Simulation summary

Calculations on Sn$_2$O$_3$ (R$\bar{3}$) with r²SCAN+rVV10 yield a single-layer electron affinity of 2.49 eV, a layer height h from lowest to highest nucleus of 4.42 Å, a layer strain upon isolation from the bulk of 0.0 %, a center-to-center distance between adjacent layers in the bulk of 6.87 Å and a nearest atom-pair distance across the interlayer gap of 3.93 Å.
Calculations on WLiCl$_6$ (P1) with r²SCAN+U+rVV10 yield a single-layer electron affinity of 5.75 eV, a M$_{tot}$ (monolayer) of 0.50 μB per formula unit, a layer height h from lowest to highest nucleus of 2.88 Å, a center-to-center distance between adjacent layers in the bulk of 5.70 Å and a nearest atom-pair distance across the interlayer gap of 3.54 Å.